Simulation summary

Compound  Space group  Theory  Mean atomic volume [Å3/atom]
Ta3V8W  P3m1  r2SCAN  14.7
Pd6GaGe  I-42m  r2SCAN  14.8
Hg2In2Cl3  P-1  r2SCAN+rVV10  28.5
Pd6CuZn2  P4_2/mnm  r2SCAN  14.1